| compound | symmetry | system | method | remark | result |
|---|---|---|---|---|---|
| KAlTe2 | P42/m | - | AM05 | doubtful: it includes the strain energy of another functional's geometry | energy relative to the C2/c phase 51.34 meV atom⁻¹ |
| tetragonal BaLaAlO4 | I4mm, no. 107 | - | HSE06 | - | calculated bandgap 4.2 eV |
| tetragonal YGaSnSi | P4/mmm, no. 123 | +1% biaxial strain in the (110) plane | MACE-MPA-0 (machine-learned potential) | - | V/N 22 A^3/atom |
| tetragonal Ag2CuAl | P4/mmm, no. 123 | - | r2SCAN | - | bulk modulus B0 121 GPa |